First-principles data

Calculations on a neutral nitrogen vacancy (site 2 of 3) in MgTi₄N₅ (Immm) (50 atoms/cell) with r²SCAN yield a mean radial displacement of the defect's first coordination shell (positive outward) of 0.078 angstrom and a displacement d_max of the most displaced host atom of 0.135 angstrom.
Calculations on a neutral antimony vacancy (site 2 of 4) in InAl₄AsSb₄ (R3m) (70 atoms/cell) with r²SCAN yield a mean radial displacement of the defect's first coordination shell (positive outward) of -0.728 angstrom and a displacement d_max of the most displaced host atom of 3.075 angstrom.
Calculations on a neutral strontium-on-magnesium antisite defect in Sr₆Mg₂N (Fm3̄m) (36 atoms/cell) with r²SCAN yield a mean radial displacement of the defect's first coordination shell (positive outward) of 0.144 angstrom and a displacement d_max of the most displaced host atom of 0.144 angstrom.
With r²SCAN, we obtain for a neutral nitrogen vacancy (site 1 of 3) in In₂Al₂N₃P (Pm) (32 atoms/cell) a mean radial displacement of the defect's first coordination shell (positive outward) of -0.036 angstrom and a displacement d_max of the most displaced host atom of 1.566 angstrom.
Calculations on a neutral platinum-on-silver antisite defect in La₃Pt₇Ag₂ (C2/m) (36 atoms/cell) with r²SCAN yield a mean radial displacement of the defect's first coordination shell (positive outward) of -0.048 angstrom and a displacement d_max of the most displaced host atom of 0.273 angstrom.
Calculations on a neutral S vacancy (site 3 of 5) in Cd6S5Te (Cm) (36-atom cell) with r²SCAN yield a mean radial displacement of the defect's first coordination shell (positive outward) of -0.134 angstrom and a displacement d_max of the most displaced host atom of 0.759 angstrom.
With r²SCAN, we obtain for a neutral phosphorus vacancy (site 5 of 6) in In₃GaAl₂P₆ (Pm) (24 atoms/cell) a mean radial displacement of the defect's first coordination shell (positive outward) of -0.165 angstrom and a displacement d_max of the most displaced host atom of 0.707 angstrom.
Calculations on a neutral tantalum vacancy in ZrTa₂Al₄ (I4/mmm) (28 atoms/cell) with r²SCAN yield a mean radial displacement of the defect's first coordination shell (positive outward) of -0.042 angstrom and a displacement d_max of the most displaced host atom of 0.070 angstrom.
With HSE, we obtain for a neutral As-on-Sb antisite (site 5 of 5) in Al6AsSb5 (Cm) (48-atom cell) a mean radial displacement of the defect's first coordination shell (positive outward) of -0.146 angstrom and a displacement d_max of the most displaced host atom of 0.153 angstrom.
Calculations on a neutral gallium-on-arsenic antisite defect (site 2 of 4) in InGa₅P₂As₄ (Cm) (36 atoms/cell) with r²SCAN yield a mean radial displacement of the defect's first coordination shell (positive outward) of -0.027 angstrom and a displacement d_max of the most displaced host atom of 0.261 angstrom.
Calculations on a neutral arsenic-on-indium antisite defect (site 6 of 7) in In₇GaP₃As₅ (P1) (32 atoms/cell) with r²SCAN yield a mean radial displacement of the defect's first coordination shell (positive outward) of -0.015 angstrom and a displacement d_max of the most displaced host atom of 0.039 angstrom.
With GGA-PBEsol, we obtain for a neutral carbon-on-silicon antisite defect (site 2 of 7) in Sn₈Si₇C (Cm) (48 atoms/cell) a mean radial displacement of the defect's first coordination shell (positive outward) of -0.306 angstrom and a displacement d_max of the most displaced host atom of 0.331 angstrom.